Simulation summary

Calculations on the (010) surface of Ir5RhAl6 (Cmmm) (6.3 Å film) with DFT (PBEsol) yield a work function of 5.1 eV.